Simulation summary

When PdRb4 [P-3m1] is calculated with r2SCAN+rVV10, from the Fermi surface, the mean plasma frequency is 3.22 eV.